Calculated properties

Compound & Case & Method & Normal component of the AlF kinetic energy after 99.92 fs [eV] & Normal component of the AlF kinetic energy after 122.37 fs [eV] \\
\hline
AlN(0001), with three F for every four top Al atoms & recoil ejection of AlF from the surface, kick along the outward normal to the group AlF as a whole, which has 3 Al-N bonds to the surface and whose Al lies 1.67 Å below the highest atom, 1.00 nm² cell at 0 K, one trajectory after a recoil of 13.59 eV & r2SCAN molecular dynamics & 1.11 & 1.06 \\